When gaseous ScCl2(OSiMe3) (name: dichloro(trimethylsiloxo)scandium) is calculated with r²SCAN-D4//ωB97X-D3(BJ) (remark: not checked against measurements), the ionization energy without geometry relaxation is 9.56 eV, the adiabatic IP is 9.05 eV, the vertical electron affinity (VEA) is 1.14 eV, the adiabatic electron affinity (AEA) is 1.42 eV and the VDE of the anion is 1.73 eV.
We ran r2SCAN meta-GGA on H in an interstitial site at the commensurate Al3Sc(111)/low-quartz SiO2(0001) interface with O termination on the SiO2 side (one solute atom per 0.87 nm², matched at 3:4 surface cells, rotated by 30°, SiO2 strained by 1.7% and 1.7%) (remark: not checked against measurements; an idealized interface, with no sites tried inside the SiO2; the partner has distorted; a lower structure may exist; on the faces it's nearly two separate defects; the conductor would break within itself first; the fracture surfaces are metastable; the bare oxygen-rich face may have a lower form) and found that its ΔE_FS of an interstitial solute, bulk Al3Sc site to Al3Sc fracture surface (negative if bound) is -1.52 eV.
When Tl-substituted Si3Ge (P-4m2, 12.5% of the Ge sublattice, dopant concentration 1.5×10²¹ cm⁻³) (ordered alloy, periodic array of neutral dopants, at the undoped r2SCAN lattice, no spin-orbit coupling) is calculated with TASK on r²SCAN geometries (remark: the same calculation in HSE06 missed its lab check; the mass is rough, as the band is strongly mixed), the hole conductivity effective mass is 0.347 m₀ and the intraband plasma frequency is 2.45 eV.
We ran rev-vdW-DF2//r²SCAN+rVV10 on initially bare cubic TaN(100), after adsorbing 15.6 H per nm² (0.77 nm² cell) (remark: a rebuilt layer, which a real surface needn't reach; r2SCAN+rVV10's magnetism here may be an artefact; the slab may be too thin; the starting surface has a lower form) and found that its work function (WF) is 4.90 eV and its work function change upon surface modification is 1.39 eV.
When near-interface C_O plus H in an a-Al2O3/a-InGaZnO4 stack (1.2 Å into the amorphous InGaZnO4 from interface 1) is calculated with r2SCAN meta-GGA (remark: one site in one model; a nearby site is lower; a lower state of another sort isn't counted; includes a wider rearrangement of the stack; an unsure charge correction; the passivant doesn't stay bonded at the defect; its depth differs with its charge; not checked against measurements), the E_b(H) at constant q = +5 (vs. free H atom, E_b > 0 means bound) is 5.19 eV.
We ran harmonic transition-state theory on rev-vdW-DF2 on the reaction Mo(CH2CHCH2)Cp(CO)2* → Mo(CH2CCH2)Cp(CO)2* + H* on Mo(321) precovered with 6.6 CO per nm² (1.67 nm² cell) (remark: this method missed its lab check on clean surfaces' barriers; the barrier may be far too high, as the path may not begin at the reactant's lowest pose; any barrier to entering the layer is left out; may be too fast, as any rise to the separated fragments isn't counted) and found that its log10 of the reactive sticking probability at 300 °C, assuming no blocking by the layer is 0.0.
We ran r2SCAN meta-GGA on the In_Cd–H_i pair in zinc blende cadmium telluride [F-43m] (charge 0, C3v symmetry, local vibrational mode: the 2nd highest of 3, a bend or wag of H across its bond to In, 2-fold degenerate) and found that its fraction of the mode's kinetic energy localized on the defect's H atom is 0.99.
When the Te_Se defect in arsenic triselenide [C2/m] (on the 4i site with 3 As neighbours at a mean 2.62 Å, in the growth that favours it most, with chemical potentials relative to the elements of -0.01 eV for Te and -0.2 eV for Se) is calculated with r²SCAN+rVV10 with HSE06 band edges (remark: a lower state may be missing; not checked against measurements), the formation energy (charge 0, Fermi level at VBM) is -0.02 eV and the formation energy (E_F = E_g/2) is -0.02 eV.
We ran rev-vdW-DF2//r²SCAN+rVV10 on the ligand transfer F* + AlCl(CH3)2 → Cl* + AlF(CH3)2, which hands Cl to the added Al atom (originally bonded to 5 F; already with 2 Cl in place of as many F) on α-AlF3(01-12) with one added AlF3 unit (1.92 nm² cell) (remark: not checked against measurements) and found that its adsorption energy before reaction (negative if bound) is -2.00 eV and its reaction energy from the separated reactants to the separated products is 0.18 eV.
When an O atom (in Cl3HMoO2; bonded to H, O and Mo; donating an H bond to O) of the adsorbed product of the step O-MoCl4* + H2O2 → O-MoCl3(OOH)* + HCl (earlier: MoCl5 binds at O-H and loses Cl as HCl) on SiO2(101) (α-cristobalite, single SiOH: 4.9 nm⁻²) (coverage 0.61 per nm²) is calculated with HSE06 ΔSCF on r²SCAN+rVV10 geometries (remark: not checked against measurements; the product may have lower forms; less sure, as electrons probably drifted into a level that the hole pulls down), the chemical shift ΔE_b of the O 1s photoelectron line, referred to O attached to H and a second O in gas-phase H2O2 is -0.55 eV.
When the O_i defect in rock salt magnesium oxide (net spin 1 μB at charge +1 and 0 μB at charge 0) is calculated with DD-r²SCAN + one-dimensional multiphonon theory with HSE06 coupling (remark: from an extrapolated curve; other routes probably dominate; such values missed their lab check badly, and real capture can be far faster), the direct multiphonon hole capture cross-section at room temperature, charge state 0 is 5.5e-17 cm².
We ran r2SCAN meta-GGA on an O atom (bonded to 4 In; 3.95 Å from the defect) at an O vacancy holding one H (charge +1; as H on metal; the missing O was bonded to 1 In, 1 Ga and 1 Zn; nearest metals Ga at 1.8 Å, Zn at 2.0 Å, In at 2.2 Å, In at 3.3 Å and In at 3.7 Å) in amorphous In-Ga-Zn oxide (In:Ga:Zn = 10:1:1) (remark: not checked against measurements; a learned potential made the glass; the structure isn't a minimum in HSE06; without the cell's charged background, about 0.2 eV higher per unit of positive charge; with the core hole its sign may differ) and found that its initial-state contribution to the O 1s binding energy shift from the average over O atoms in the defect-free film is -0.22 eV and its initial-state O 1s core-level binding energy shift relative to the same atom in the defect-free structure is 0.05 eV.